DFT results

A selenium dopant on a tellurium site (SeTe) (5-fold site) in francium telluride Fr<sub>2</sub>Te<sub>3</sub> [Cc, No. 9] (1 in 18) was studied in HSE06, where its calculated widest gap in the density of states around E<sub>F</sub> equals 1.020 eV and its calculated occupied-unoccupied gap equals 1.020 eV.

Within HSE12, HfGe<sub>3</sub>O<sub>8</sub> [C2/m, No. 12] is found to have a calculated widest gap in the density of states around E<sub>F</sub> of 4.512 eV and a calculated occupied-unoccupied gap of 4.512 eV.

Within DD-r2SCANH, an indium dopant on a gallium site (InGa) in ordered Ga<sub>0.5</sub>Al<sub>0.5</sub>As<sub>0.25</sub>Sb<sub>0.75</sub> [P-4m2, No. 115] (1 in 8) is found to have a calculated widest gap in the density of states around E<sub>F</sub> of 1.111 eV and a calculated occupied-unoccupied gap of 1.111 eV.

A neutral O interstitial in In3Ga2Al3P8 [Pm] (32-atom cell) was studied in AM05, where its calculated widest gap in the density of states around E<sub>F</sub> equals 1.143 eV and its calculated occupied-unoccupied gap equals 1.143 eV.